Calculated properties

Si(111) with one H on each top Si atom, etch step (*Si)3SiH + H2O(g) + H2O(g) → (*Si)2SiH(OH) + *SiH + H2O(g) (H2O breaking the Si-Si back bond, with a second H2O as the proton's relay), 1.15 nm² cell by transition-state theory on HSE06-D3(BJ)//r2SCAN+rVV10 (remark: r2SCAN+rVV10 missed its lab check on barriers) -> log10 of the rate constant of crossing the barrier in s⁻¹ (from the adsorbed state, 25 °C) -28.2, log10 of the rate constant of crossing the barrier in s⁻¹ (from the adsorbed state, 250 °C) -12.0, log10 of the rate constant of crossing the barrier in s⁻¹ (from the adsorbed state, 600 °C) -3.5